First-principles data

When triclinic Li₃SrAlO₄ [P1̄, #2] is calculated with r²SCAN, the bulk modulus B0 is 92 GPa.
We ran r²SCAN on cubic GaB₃₁N₃₂ [P4̄3m, #215] and found that its bulk modulus B0 is 381 GPa.
We ran r²SCAN on trigonal ScMgHfGaB₅ [P3̄m1, #164] and found that its bulk modulus B0 is 156 GPa.
When orthorhombic Hf₂Nb₃Ge₄ [Pnma, #62] is calculated with r²SCAN, the bulk modulus B0 is 169 GPa.
We ran r2SCAN+U on CaMnP4O12 [C2/c] and found that its bulk modulus B0 is 50 GPa.
When HoCoC [P42/mmc] is calculated with r²SCAN, the bulk modulus B0 is 141 GPa.
When monoclinic ordered In₁.₇₅Ga₀.₂₅O₃ [C2/c, #15] is calculated with r²SCAN, the bulk modulus B0 is 172 GPa.
When tetragonal LiBaAl₃N₄ [I4/m, #87] is calculated with r²SCAN, the bulk modulus B0 is 135 GPa.
We ran r²SCAN on Li3Nb2WO6 [P-1] and found that its bulk modulus B0 is 167 GPa.
When tetragonal B₂AsP [I4̄2d, #122] is calculated with r²SCAN, the bulk modulus B0 is 155 GPa.
We ran r²SCAN on α-elemental iron and found that its bulk modulus B0 is 177 GPa. As measured, it has a bulk modulus of 173 GPa (bcc).
We ran r2SCAN+rVV10 on tetragonal Be₂InTaN₄ [I4̄2m, #121] and found that its bulk modulus B0 is 175 GPa.
We ran r²SCAN on tetragonal ZrZn₁₁ [I4₁/amd, #141] and found that its bulk modulus B0 is 107 GPa.
We ran r²SCAN on rhombohedral Fe₉Zn [R3̄m, #166] and found that its bulk modulus B0 is 169 GPa.
We ran r2SCAN+U on LiMnFeO4 [P4122] and found that its bulk modulus B0 is 136 GPa.
We ran r²SCAN on Cu7Si2 [Cmcm] and found that its bulk modulus B0 is 163 GPa.
When Lu2Sc6N7 [Fm-3m] is calculated with r²SCAN, the bulk modulus B0 is 182 GPa.
We ran r2SCAN+U on monoclinic CaV₂O₄ [P2₁/c, #14] and found that its bulk modulus B0 is 183 GPa.
When orthorhombic Hf₃Pt₃CuInSn₂ [Imm2, #44] is calculated with r²SCAN, the bulk modulus B0 is 155 GPa.
We ran r²SCAN on tetragonal YNi₂P₂ [I4/mmm, #139] and found that its bulk modulus B0 is 156 GPa.
We ran r2SCAN+U on orthorhombic Ca₇Cu₈NiO₁₆ [Fmm2, #42] and found that its bulk modulus B0 is 121 GPa.
We ran r2SCAN+rVV10 on monoclinic (COS)(CO₂)₅ [Pc, #7] and found that its bulk modulus B0 is 10 GPa.
We ran r2SCAN+rVV10 on rhombohedral Zn₂Ni(BF₄)₂F₆ [R3̄, #148] and found that its bulk modulus B0 is 34 GPa.
We ran r²SCAN on tetragonal Li₇AgGa₈Te₁₆ [P4̄, #81] and found that its bulk modulus B0 is 31 GPa.